DFT results

crystal & space group & theory & remark & result \\
\hline
MnRuIrSb & F-43m & r²SCAN & - & maximum local moment m_max 3.91 Bohr magnetons; magnetisation μ0M 0.95 T; magnitude of the spin polarisation of the Fermi-level density of states 97 %; min(E_non-FM) − EFM 100 meV per magnetic atom \\
rhombohedral Co₉FeGe₂₀ & R-3m, No. 166 & r²SCAN & - & maximum local moment m_max 2.18 Bohr magnetons; magnetisation μ0M 0.00 T; magnitude of the spin polarisation of the Fermi-level density of states 0.0 %; min(E_non-FM) − EFM -23 meV per magnetic atom \\
monoclinic Ni₂AgCl₆ & C2/m, No. 12 & r²SCAN & the magnetic order is undecided & maximum local moment m_max 1.60 Bohr magnetons; magnetisation μ0M 0.00 T; magnitude of the spin polarisation of the Fermi-level density of states 0.0 %; min(E_non-FM) − EFM -4 meV per magnetic atom \\
orthorhombic sodium ozonide & Imm2, No. 44 & GGA-PBE & - & maximum local moment m_max 0.27 Bohr magnetons; magnetisation μ0M 0.00 T; min(E_non-FM) − EFM -6 meV per magnetic atom \\
monoclinic VOsF₈ & P2/c, No. 13 & r²SCAN+U & the magnetic order is undecided & maximum local moment m_max 1.17 Bohr magnetons; magnetisation μ0M 0.00 T; magnitude of the spin polarisation of the Fermi-level density of states 0.0 %; min(E_non-FM) − EFM -116 meV per magnetic atom \\
monoclinic WCrCa₂O₆ & P2₁/c, No. 14 & r²SCAN+U & - & maximum local moment m_max 2.36 Bohr magnetons; magnetisation μ0M 0.00 T; min(E_non-FM) − EFM -32 meV per magnetic atom \\
KMoCl4 & P-1 & r²SCAN+rVV10 & - & maximum local moment m_max 1.76 Bohr magnetons; magnetisation μ0M 0.00 T; min(E_non-FM) − EFM -224 meV per magnetic atom \\
rhombohedral CoMgLa₂O₆ & R-3, No. 148 & r²SCAN+U & - & maximum local moment m_max 0.97 Bohr magnetons; magnetisation μ0M 0.00 T; min(E_non-FM) − EFM -1 meV per magnetic atom \\
rhombohedral Ni₃NaGeS₂ & R-3m, No. 166 & r²SCAN+rVV10 & the magnetic order is undecided & maximum local moment m_max 0.37 Bohr magnetons; magnetisation μ0M 0.00 T; magnitude of the spin polarisation of the Fermi-level density of states 0.0 %; min(E_non-FM) − EFM -1 meV per magnetic atom \\
cubic RhCo₃N & Pm-3m, No. 221 & r²SCAN & - & maximum local moment m_max 1.79 Bohr magnetons; magnetisation μ0M 1.44 T; magnitude of the spin polarisation of the Fermi-level density of states 85 %; min(E_non-FM) − EFM 86.3 meV per magnetic atom \\
monoclinic FeCs₃Cl₅ & P2₁/m, No. 11 & r²SCAN+U+rVV10 & - & maximum local moment m_max 3.60 Bohr magnetons; magnetisation μ0M 0.00 T; min(E_non-FM) − EFM -1 meV per magnetic atom \\
cubic CrGdF₆ & Fm-3m, No. 225 & r²SCAN+U & - & maximum local moment m_max 6.84 Bohr magnetons; magnetisation μ0M 0.33 T; min(E_non-FM) − EFM -3 meV per magnetic atom \\
CsLiMn2As2 & P4/nmm & r²SCAN+rVV10 & - & maximum local moment m_max 3.93 Bohr magnetons; magnetisation μ0M 0.00 T; min(E_non-FM) − EFM -438 meV per magnetic atom \\
rhombohedral titanous fluoride & R-3c, No. 167 & r²SCAN & - & maximum local moment m_max 0.72 Bohr magnetons; magnetisation μ0M 0.20 T; min(E_non-FM) − EFM 8 meV per magnetic atom \\
tetragonal In₂Pt₆W₂P & P4/mmm, No. 123 & r²SCAN & - & maximum local moment m_max 0.72 Bohr magnetons; magnetisation μ0M 0.00 T; magnitude of the spin polarisation of the Fermi-level density of states 0.0 %; min(E_non-FM) − EFM -3 meV per magnetic atom \\
YCr3(BO3)4 & R32 & GGA-PBE & - & maximum local moment m_max 2.39 Bohr magnetons; magnetisation μ0M 0.18 T; min(E_non-FM) − EFM -1 meV per magnetic atom \\